Simulation summary

crystal  symmetry  case  method  remark  result
CoCu2Al  C2/m  (010) surface, 5.4 Å film  HSE06 hybrid DFT  -  density of states within about 0.2 eV of the Fermi energy 0.246 states/eV per atom; maximum site-projected spin moment 1.963 μ_B
GeSc₅Te₅  C2/m, no. 12  -  r2SCAN+SOC  doubtful: it includes the strain energy of another functional's geometry  heat of formation -1.3 eV atom⁻¹